Computed values

With r2SCAN meta-GGA, we obtain for YRhIn4 (space group Cmcm) an abs. cross section per particle volume (small sphere in water, 400–700 nm) of 14 μm²/μm³ and an abs. cross section per particle volume (small sphere in water, 700–1350 nm) of 4.6 μm²/μm³.